* Cr2InLuO8 (P-3m1, trigonal): r²SCAN Debye temperature from elastic wave velocities 256.5 K
* TiRh2Al5 (P2/m): HSE06 Debye temperature from elastic wave velocities 480.4 K
* La5P4S (Immm, orthorhombic): PBEsol Debye temperature from elastic wave velocities 329.1 K
* CuNi2Sn (P4/mmm, tetragonal): HSE06 Debye temperature from elastic wave velocities 363.7 K
* AlCoPt (P6_3/mmc, hexagonal): r²SCAN (remark: doubtful) Debye temperature from elastic wave velocities 379.4 K
* CaCl2I2Rb2 (I4/mmm, tetragonal): r²SCAN Debye temperature from elastic wave velocities 160.3 K
* Ge4HfNi4Zr2 (Immm, orthorhombic): PBEsol Debye temperature from elastic wave velocities 436.6 K
* HgInLaS3 (Cmcm, orthorhombic): PBEsol Debye temperature from elastic wave velocities 167.2 K
* F8Ga2Hf (C2/m, monoclinic): r²SCAN Debye temperature from elastic wave velocities 269.7 K
* Hf2ZrCo4Ge2Si2 (Immm): r²SCAN Debye temperature from elastic wave velocities 478.6 K
* L21 GaIr2Mn: r²SCAN Debye temperature from elastic wave velocities 360.3 K
* LiTaTe2 (P6_3/mmc, hexagonal): r²SCAN Debye temperature from elastic wave velocities 247.7 K
* Ca2O3Zn (Immm, orthorhombic): PBEsol Debye temperature from elastic wave velocities 435.0 K
* Ag2Ca (P6/mmm, hexagonal): PBEsol Debye temperature from elastic wave velocities 203.6 K
* RuV (Imma, orthorhombic): PET-OMat-S (machine-learned potential) Debye temperature from elastic wave velocities 458.4 K
* Co3Ge4Pt (C2/m, monoclinic): r²SCAN Debye temperature from elastic wave velocities 384.5 K
* Al3As3InN (Pmm2, orthorhombic): MACE-MPA-0 (machine-learned potential) Debye temperature from elastic wave velocities 306.4 K
* InPd4SbSn2 (Pmm2, orthorhombic), lattice parameters set to Ni4InSn2Sb values: PBEsol Debye temperature from elastic wave velocities 257.1 K
* Cu5Hg (Cmmm, orthorhombic): HSE06 Debye temperature from elastic wave velocities 249.2 K
* Na2Se2Sr (P-3m1, trigonal): r²SCAN Debye temperature from elastic wave velocities 266.1 K
* Ag2AuSb4 (C2/m, monoclinic): PBEsol Debye temperature from elastic wave velocities 105.8 K
* CuHfPd (I4mm, tetragonal): PBEsol Debye temperature from elastic wave velocities 299.2 K
* AlWZr2 (P4/mmm, tetragonal), lattice parameters set to Ti2WAl values: optPBE-vdW Debye temperature from elastic wave velocities 372.9 K
* NiPt2Si3Zr3 (P3m1, trigonal): r²SCAN Debye temperature from elastic wave velocities 379.1 K
* BaZrN2 (R-3m): PBEsol Debye temperature from elastic wave velocities 489.0 K
* Au6CdPb (Pmm2, orthorhombic): PBEsol Debye temperature from elastic wave velocities 114.8 K
* Nb3V2W3 (Immm, orthorhombic): r²SCAN Debye temperature from elastic wave velocities 341.2 K
* cotunnite-type calcium hydride: PBEsol Debye temperature from elastic wave velocities 605.8 K
* Ca5Mg (C2/m): r²SCAN Debye temperature from elastic wave velocities 228.2 K
* AlPZr3 (Cmcm, orthorhombic): PBEsol Debye temperature from elastic wave velocities 324.3 K
* NbNi3 (R-3m, rhombohedral): SevenNet-0 (machine-learned potential) Debye temperature from elastic wave velocities 340.0 K
* STe3Zn4 (P3m1, trigonal): GAM Debye temperature from elastic wave velocities 222.2 K